Computed values

Formula, Symmetry, Case, Functional, Remark, Result
monoclinic Rb3Ag, "C2/m, monoclinic", -, r²SCAN, -, net magnetic moment 0.00 μB/atom
orthorhombic Li2ZnGeO4, "Pmn2_1, orthorhombic", -, GGA-PBEsol, -, net magnetic moment 0.00 μB/atom
rhombohedral Cu37Ga9Si6, "R3m, rhombohedral", "wavelength: 633, thickness: 10", "PBEsol, for the best-conducting or the mean polarisation", above a zero of ε1 at 0.63 eV that is too damped to count, energy of the lowest plasmon for the best-conducting or the mean polarisation 15.01 eV
hexagonal CoRhAl6, "P-6m2, hexagonal", -, r²SCAN, -, lowest plasma frequency of any direction 3.73 eV; highest plasma frequency of any direction 4.14 eV; plasma frequency along a 4.14 eV; plasma frequency along b 4.14 eV; plasma frequency along c 3.73 eV; root-mean-square Fermi velocity 7.44 10⁵ m/s
orthorhombic K2CuVSe2S2, "Fdd2, orthorhombic", -, r²SCAN, -, shear modulus 8 GPa; Young's modulus 22 GPa
triclinic HfGe4S6, "P-1, triclinic", -, r²SCAN+rVV10, -, volume 23.0 Å³/atom
rhombohedral TlLaSe2, "R-3m, rhombohedral", carriers: holes, "PBEsol, with the gap widened to HSE06's", -, electronic permittivity with the gap widened to HSE06's 7.2; static permittivity with the gap widened to HSE06's 22.4
trigonal Ge2Te3, "P-31m, trigonal", -, "the bands' velocities (r²SCAN, with PBEsol's spin-orbit correction)", -, "plasma energy in r2SCAN, with any correction for spin-orbit coupling 2.34 eV"
rhombohedral Ag2Sc3AsTe4, "R-3m, rhombohedral", -, r²SCAN+rVV10, -, density 6.29 g/cm³; energy above competing phases 23 meV/atom; cohesive energy 4.25 eV/atom; states at Fermi level 0.09 per eV per atom
Pt3SnO8, P2/m, -, HSE, -, net magnetic moment 0.00 μB/atom
tetragonal BaCu2GeO4, "I4_1/acd, tetragonal", -, r²SCAN+U, -, bulk modulus 70 GPa
triclinic AlCrP2O2N4, "P-1, triclinic", -, HSE, -, calculated band gap 3.79 eV
tetragonal Ba7Cd2Zn4Hf4O21, "I-4m2, tetragonal", temperature: 300, "Boltzmann equation in PET-MAD, on a structure that the potential relaxed and DFT didn't", -, "mean lattice thermal conductivity at 300 K by the Boltzmann equation in a learned potential 1.60 W/(m K); lattice thermal conductivity in its best direction at 300 K by the Boltzmann equation in a learned potential 1.65 W/(m K); lattice thermal conductivity in its worst direction at 300 K by the Boltzmann equation in a learned potential 1.50 W/(m K); ratio of the best direction's lattice thermal conductivity to the worst's at 300 K by the Boltzmann equation in a learned potential 1.10; mean lattice thermal conductivity with one isotope of each element at 300 K by the Boltzmann equation in a learned potential 1.60 W/(m K); mean width of the phonons, as a share of their frequency, at 300 K by the Boltzmann equation in a learned potential 3.39 %"
rhombohedral Sc2TiB4N, "R3m, rhombohedral", -, r²SCAN, -, net magnetic moment 0.00 μB/atom
inverse spinel MgIn2O4, "Imma, orthorhombic", -, "a photodiode's simulation (drift-diffusion, with HSE06's gap and AMSET on r²SCAN's bands)", -, photodiode bandwidth 19.46 GHz; bandwidth-efficiency product 19.46 GHz; saturation current density 1878.8 A/cm²; quantum efficiency at 266 nm 100 %
cubic LiMgSn, "F-43m, cubic", -, r²SCAN+rVV10, -, formation energy -0.08 eV/atom